Computed values

When alpha-elemental chromium (+6.75% shear strain between [001] and [110]) is calculated with DFT-LDA, the near-Fermi-level density of states (DOS, window half-width ≈ 0.2 eV) is 0.707 states/eV per atom, the average electron speed at the Fermi level is 5.435 10⁵ m/s, the E_strained − E_unstrained is 16.50 meV per atom and the shearing stress (τ) is 7.174 GPa.

We ran r2SCAN meta-GGA on Sn2Co4Ru3 (P-3m1) (remark: not the ground state; doubtful: it includes the strain energy of another functional's geometry) and found that its E_form is 0.31 eV/atom.